First-principles data

## defect chalcopyrite zinc indium telluride
HSE06+SOC results
undoped conductivity over relaxation time (900 K): 0.00054 ×10¹⁸ per Ω m s

## SrV₂(P₂O₇)₂ (P1̄), T = 300 K
r²SCAN+U results
frequency below which heat is carried in 100 nm grains (50%): 98 cm-1
frequency below which heat is carried in 100 nm grains (90%): 350 cm-1